* tantalum trialuminide in I4/mmm, D0_22, constant P = 8 GPa, tension ∥ [100], other stress components relaxed, stress and strain relative to the hydrostatically compressed cell: r2SCAN transverse strain (perpendicular to the load and to [010], at 1% tensile strain) -0.1 %, transverse strain (perpendicular to the load and to [010], at 2.5% tensile strain) -0.3 %, transverse strain (perpendicular to the load and to [010], at 5% tensile strain) -0.5 %, transverse strain (perpendicular to the load and to [010], at 7.5% tensile strain) -0.6 %, transverse strain (perpendicular to the load and to [010], at 10% tensile strain) -0.6 %, transverse strain (perpendicular to the load and to [010], at 12.5% tensile strain) -0.4 %